Simulation summary

rhombohedral InP3 (indium triphosphide) [R-3m, no. 166], conduction-band electrons by r²SCAN with spin–orbit coupling (remark: The undoped crystal's own electrons and holes change the coefficient by 10 μV/K or more up to 10²⁰ per cm³ at 300 K, up to 10²⁰ at 600 K and up to 10²⁰ at 900 K, and the second set's often at heavier doping and lower temperature too. Those values, of which some even have their sign reversed, hang on the overlap, and on giving electrons and holes the same relaxation time. r2SCAN can close a real gap. HSE06 gives these bands no gap) -> Seebeck coefficient at 300 K (doping 1e+18 per cm³) 13 μV/K, Seebeck coefficient at 300 K (doping 1e+19 per cm³) 13 μV/K, Seebeck coefficient at 300 K (doping 1e+20 per cm³) 9 μV/K, Seebeck coefficient at 300 K (doping 1e+21 per cm³) -11 μV/K
chalcopyrite In0.5Ga0.5Sb, conduction-band electrons by r²SCAN with spin–orbit coupling (remark: The undoped crystal's own electrons and holes change the coefficient by 10 μV/K or more up to 10¹⁸ per cm³ at 600 K and up to 10¹⁹ at 900 K, and the second set's often at heavier doping and lower temperature too. Those values hang on the gap, and on giving electrons and holes the same relaxation time. r2SCAN usually makes a gap too narrow. HSE06 gives these bands a gap of 0.39 eV) -> Seebeck coefficient at 300 K (doping 1e+18 per cm³) -61 μV/K, Seebeck coefficient at 300 K (doping 1e+19 per cm³) -65 μV/K